Computed values

The neutral point defect Va(Ge) (site 1 of 5) in tetragonal Ge4Si (I-4m2, No. 119) (50-atom cell, Si-rich growth conditions) was studied in DFT-LDA (remark: doubtful: it includes the strain energy of another functional's geometry), where its formation energy equals 3.91 eV.
The (100) surface of BaCu2As2 (I4/mmm) (10.5 Å film) was studied in PET-MAD-S 1.6 (machine-learned potential), where its surface energy equals 0.85 J/m².
Within r2SCAN meta-GGA, the neutral point defect Va(Te) in cubic RuTe2 (24-atom simulation cell) is found to have a mean outward shift of the defect site's first shell of neighbours of 0.000 Å and a largest shift of a host atom of 0.357 Å.
the trigonal Sc2YN3(10-10) surface (P-3m1, No. 164) (5.6 Å thick) was studied in DFT (PBEsol), where its surface energy equals 3.14 J/m².
Co substituting for Pt in PtAs2 (Pa-3) (1 in 8) was studied in WC (remark: doubtful: it includes the strain energy of another functional's geometry), where its substitution energy equals 0.87 eV.
The neutral point defect Va(Te) (next to 6 Bi) in trigonal Pb2Bi2Te5 (P-3m1, No. 164) (36-atom simulation cell) was studied in r2SCAN+rVV10 (remark: doubtful), where its theoretical gap between filled and empty levels equals 0.110 eV.
Within DFT (PBEsol), the orthorhombic NiFe(001) surface (Pmma, No. 51) (4.3 Å thick) is found to have a surface energy of 2.39 J/m².
Within DFT (PBE), the tetragonal CoNi2Si6(100) surface (I4/mmm, No. 139) (5.7 Å thick) is found to have a mean distance to the nearest neighbour of 2.318 Å, a distance between the film's outermost nuclei of 3.933 Å and a shortest distance between two atoms of 2.279 Å.
The point defect Au(Pt) (next to 4 Fe, 4 Ni and 4 Pt) in orthorhombic Fe2Pt3PdNi2 (Cmmm, No. 65) (16.7% Au doping) was studied in r2SCAN meta-GGA, where its density of states within about 0.4 eV of the Fermi level equals 0.672 states/eV per atom, its spin polarisation near the Fermi level equals -60.54 %, its net spin moment of the cell equals 19.9 μB and its largest spin moment on one atom equals 3.489 μB.
Within DFT (PBE), a thin (111)-oriented layer of NbCd3 (~12 Å thick, outermost Cd replaced by Zn) is found to have a work function of 3.81 eV.
Within HSE06 hybrid DFT, triclinic Si2GeN4 (P1, No. 1) is found to have a theoretical widest gap near the Fermi level of 5.331 eV and a theoretical gap between filled and empty levels of 5.331 eV.
Within DFT-LDA, hexagonal diamond Sn (P63/mmc) is found to have a density of states within about 0.2 eV of the Fermi level of 0.050 states/eV per atom.